## Zr$_4$N$_3$ in R3m, (0001) plane strained biaxially by +0.8%
PBEsol results
energy relative to the unstrained structure: 2.119 meV atom⁻¹
⟨σ$_∥$⟩ (tension positive): 3.098 GPa